Q: What does r2SCAN give for BaPd5Al3 in Cmcm?
A: The volume is 18.9 Å^3/atom.

Q: What does r²SCAN+U give for Mo2O3 in Pbcn?
A: The D_calc is 6.86 g/cm^3 and the energy relative to competing phases is 20 meV per atom.